[HSE06 on r2SCAN geometries] amorphous In2O3 (a-In2O3), O atom (bonded to 4 In; 2.66 Å from the defect) at an O vacancy holding two H (charge +2; as one H on metal and a hydroxyl; the missing O was bonded to 4 In; nearest metals In at 2.1 Å, In at 2.1 Å, In at 2.4 Å, In at 2.6 Å and In at 3.5 Å) (remark: such values missed their lab check; a learned potential made the glass): ¹⁷O QCC (C_Q) = -1.86 MHz
[G0W0@ωB97X-D3(BJ)//ωB97X-D3(BJ)] gaseous IrF2, name: iridium difluoride (remark: not checked against measurements): ionization energy of occupied level 7, counted from the highest, degenerate levels grouped = 15.4 eV, ionization energy of occupied level 8, counted from the highest, degenerate levels grouped = 16.6 eV, ionization energy of occupied level 9, counted from the highest, degenerate levels grouped = 17.5 eV, ionization energy of occupied level 10, counted from the highest, degenerate levels grouped = 18.1 eV, ionization energy of occupied level 11, counted from the highest, degenerate levels grouped = 36.2 eV, ionization energy of occupied level 12, counted from the highest, degenerate levels grouped = 36.9 eV
[HSE] baddeleyite-type HfO2, Ta_Hf–H_i, net magnetization 1 μB (q = +1), 0 μB (q = 0), metastable geometry for q = +1 (remark: one charge is never the lowest (negative U); a lower electronic state was found; one vibration describes it poorly; such barriers missed their lab check, and real ones can be far lower): E_b,n (classical, CC diagram, q = +1 before capture) = 0.17 eV, Marcus barrier for electron capture in charge state +1 = 0.00 eV
[r²SCAN] TaTiN2 (I41/amd, No. 141), vacancy-assisted gallium migration, ordered-alloy cell, substitutional defect at N as a complex with a N monovacancy (remark: not checked against measurements): E_b(solute–vacancy), with E_b > 0 for attraction = 0.33 eV